First-principles data

Compound & Symmetry & System & Theory & Result \\
\hline
(100)-oriented beta-NaAlO2 surface & - & top layer O, then NaAl & r2SCAN & surface energy γ 1.44 J/m² \\
GaAl3P4 & P-43m & P on Ga's site & DD-RSH-CAM & trap level E_t − E_v (2+/+) 1.36 eV; trap depth E_c − E_t (2+/+) 1.11 eV; trap level E_t − E_v (+/0) 1.72 eV; trap depth E_c − E_t (+/0) 0.75 eV; trap level E_t − E_v (0/−) 2.27 eV; trap depth E_c − E_t (0/−) 0.20 eV \\
Ag2SnTeS2 & Imm2 & Ag vacancy, in the growth that favours it most & r2SCAN+rVV10 with HSE06 band edges & formation energy E_f of the defect with charge 0 for a Fermi level at the top of the valence band 0.98 eV; formation energy E_f of the defect with charge -1 for a Fermi level at the top of the valence band 1.01 eV \\
(10-10)-oriented Ge3(PO4)F3 surface & R3 & top layer half a plane of F, then Ge (out of GeF), GeO (out of Ge2O) and O, from the bulk band edges & r2SCAN & EA 2.50 eV \\